| formula | symmetry | case | theory | remark | E_surf [J/m2] |
|---|---|---|---|---|---|
| CaNi2P4 (010) | Fddd, orthorhombic | slab thickness = 9.2 Å | HISS | doubtful: it includes the strain energy of another functional's geometry | 0.98 |
| NbPtAu (001) | Cmcm, orthorhombic | slab thickness = 4.6 Å | PBEsol | - | 1.88 |
| Hf2TaIr (110) | P4/mmm, tetragonal | slab thickness = 6.9 Å | r²SCAN+rVV10 | - | 2.45 |
| VGe2 | P6222 | (11-20) surface, 4.0 Å film | HSE06 | doubtful: it includes the strain energy of another functional's geometry | 1.24 |